CaLaAs2 (P63/mmc) / hybrid DFT (HSE06) / calculated direct band gap: 1.32 eV
LiVS2 (C2/m) / hybrid DFT (HSE06) / calculated direct band gap: 1.95 eV
NiAs-type MgSe / DFT (r2SCAN) / calculated direct band gap: 3.26 eV [observed: MgSe (zincblende, F-43m): band gap = 4.0 eV]
Mg2SnSe4 (Cmmm) / hybrid DFT (HSE06) / calculated direct band gap: 1.27 eV
Y5Si3O12N (P21/m) / hybrid DFT (HSE06) / calculated direct band gap: 5.76 eV
CaV6O16 (Pm) / DFT (r2SCAN) / calculated direct band gap: 2.12 eV
Cs2NaZrTeI5 (I4) / hybrid DFT (HSE06) / calculated direct band gap: 2.33 eV / bandgap calculated with spin–orbit coupling (SOC): 2.13 eV
TiFeIrAl (F-43m) / hybrid DFT (HSE06) / calculated direct band gap: 1.76 eV